DFT results

Q: What does DFT-PBEsol give for Fe13Si3 (Pm-3m, #221)?
A: The unit-cell edge length a is 5.541 Å.

Q: What does r2SCAN+SOC give for the (11-20) surface of Hf4GePN2 (P-6m2) (8.2 Å film)?
A: The N(E) within ~0.2 eV of EF is 0.458 states/eV per atom.

Q: What does HISS give for a RhSr2(311) slab (Fm-3m, #225) (thickness t = 10.9 Å) (remark: doubtful: the cells may differ in a second way, such as a distortion that only some of them made, so their differences needn't come from the stated change)?
A: The workfunction is 2.48 eV.

Q: What does r2SCAN+rVV10+SOC give for an AlHf2Si2(100) slab (Immm, #71) (thickness t = 3.8 Å) (remark: doubtful: the cells may differ in a second way, such as a distortion that only some of them made, so their differences needn't come from the stated change)?
A: The specific surface energy is 1.99 J/m².

Task: estimate the DFT-r2SCAN result for In6CPN (P-1, #2).
Answer: mean bond length at the P site for 6-fold coordination 2.664 Å

Task: estimate the PBEsol+DMFT result for a RhIr2Fe(100) slab (I4/mmm, #139) (thickness t = 3.8 Å).
Answer: maximum long-time d-shell magnetic moment in the paramagnetic phase 2.668 μB and largest instantaneous d-shell moment m_inst 2.873 μB

Q: What does DFT-PBEsol give for a SnSrRb2Te4(001) slab (I-42m, #121) (thickness t = 8.0 Å)?
A: The CBM depth below vacuum is 4.22 eV.

Task: estimate the DFT-r2SCAN result for NbTe4 (P4/mcc).
Answer: heat of formation -0.36 eV per atom

Q: What does rev-vdW-DF2 give for a sheet of WMo2Se3Te3 (Cm) (1 layer)?
A: The me* is 0.54 m_0.

Task: estimate the MACE-MPA-0 (machine-learned potential) result for Rh2V3Ta3 (R32, #155).
Answer: heat of formation -0.31 eV per atom

Task: estimate the PET-OMat-S (machine-learned potential) result for In2AgCu5Au (Cm, #8).
Answer: bulk modulus 107 GPa

Task: estimate the DFT-r2SCAN result for an InKGe2O6(001) slab (C2/c, #15) (thickness t = 10.9 Å).
Answer: CBM depth below vacuum 4.18 eV

Q: What does B3PW91 give for Ta incorporated on the As sublattice (6-fold site) in α-diarsenic tritelluride (C2/m, #12) (1/12 substitution) (remark: doubtful: the k-mesh, or the interpolation on it, may be too coarse)?
A: The net μ_spin per cell is 2 μB and the largest local magnetic moment (spin contribution) is 0.934 μB.

Task: estimate the DFT-PBEsol result for a Ru5W(10-10) slab (P-62m, #189) (thickness t = 12.2 Å).
Answer: workfunction 4.56 eV

Q: What does DFT-r2SCAN give for a film, in (001) orientation, of Zn3Y (approximately 10 Å thick)?
A: The workfunction is 3.19 eV.

Q: What does MACE-MPA-0 (machine-learned potential) give for Al3Ga2PtSc3 (P-62m, #189)?
A: The heat of formation is -0.82 eV per atom.

Task: estimate the DFT-HSE06 result for In incorporated on the Zr sublattice in Rh2ZrSc (Fm-3m, #225) (1/8 substitution) (remark: doubtful: the average over energy may be far from the value at the Fermi level itself, and can even change the other way).
Answer: N(E) within ~0.4 eV of EF 0.542 states/eV per atom

Q: What does DFT-PBEsol give for an orthorhombic perovskite RhSmO3(100) slab (thickness t = 8.6 Å)?
A: The workfunction is 4.53 eV.

Task: estimate the TM result for Be substituting for Zn in Cu2ZnSnS4 (I-42m) (1 in 4) (remark: doubtful: it includes the strain energy of another functional's geometry).
Answer: energy of substitution -0.42 eV

Q: What does DFT-HSE06 give for a neutral Se-on-As antisite in Sc6As2Te3Se (C2/m) (36-atom cell, from the pure elements) (remark: doubtful: it includes the strain energy of another functional's geometry)?
A: The defect formation energy is -0.05 eV.

Task: estimate the DFT-r2SCAN result for neutral antisite Ag on the I sublattice in AgBa2O6I (R-3, #148) (40-atom supercell).
Answer: mean radial displacement of the defect's first coordination shell (positive outward) 0.211 Å and maximum displacement of a host atom from its unrelaxed position 0.300 Å

Q: What does DFT-PBEsol give for Pb incorporated on the Ga sublattice in Ga2Ag3Sr (P6/mmm, #191) (1/12 substitution)?
A: The energy of substitution is 0.71 eV.

Q: What does r2SCAN+SOC give for Ti substituting for Mo (site 2 of 2) in Mo2Ir5Pt (Amm2) (1 in 8)?
A: The N(E) within ~0.4 eV of EF is 0.671 states/eV per atom.

Q: What does PBEsol+D3 give for a neutral Al interstitial in AlGa6PAs6 (R3m, #160) (42-site supercell, all Δμ = 0 relative to the elemental phases) (remark: doubtful: it includes the strain energy of another functional's geometry)?
A: The defect formation energy is 2.92 eV.

Task: estimate the DFT-r2SCAN result for strontium zincate (P3121, #152).
Answer: me* 0.38 m_0

Task: estimate the DFT-PBEsol result for BaBiS2F (P4/nmm).
Answer: cell volume per atom 24.1 Å^3/atom

Task: estimate the PBEsol+DMFT result for Al incorporated on the Ni sublattice in Ni2PtFe (P4/mmm, #123) (1/16 substitution).
Answer: maximum long-time d-shell magnetic moment in the paramagnetic phase 2.660 μB and largest instantaneous d-shell moment m_inst 2.850 μB

Experiment gives Ni3Al (Pm-3m) a band gap of 0 eV (Cu3Au type, a metal, no gap).
Task: estimate the WC result for γ′-trinickel aluminide (Pm-3m, #221).
Answer: computed energy band gap 0.00 eV

Task: estimate the HSEsol result for a neutral K vacancy (site 1 of 2) in FeTa2K3O9 (P-3m1, #164) (30-atom supercell).
Answer: computed largest energy gap near the Fermi level 0.947 eV, computed energy of the lowest unoccupied state relative to the highest occupied state 0.000 eV, net μ_spin per cell 7 μB and largest local magnetic moment (spin contribution) 2.666 μB

Task: estimate the DFT-HSE06 result for Ge incorporated on the S sublattice in gallium monosulfide (R-3m, #166) (1/14 substitution) (remark: doubtful: it includes the strain energy of another functional's geometry).
Answer: energy of substitution 3.17 eV

Task: estimate the HSE12s result for a FeNi(110) slab (I41/amd, #141) (thickness t = 9.9 Å) (remark: doubtful: it includes the strain energy of another functional's geometry).
Answer: specific surface energy 1.32 J/m²

Task: estimate the SCAN+rVV10 result for an AlTlPo2(101) slab (I4/mcm, #140) (thickness t = 10.7 Å) (remark: doubtful: it includes the strain energy of another functional's geometry).
Answer: specific surface energy 0.46 J/m²